DFT results

Task: estimate the HSE06+D3 result for monoclinic MgPSe2S [C2/m].
Answer: calculated band gap Eg 3.09 eV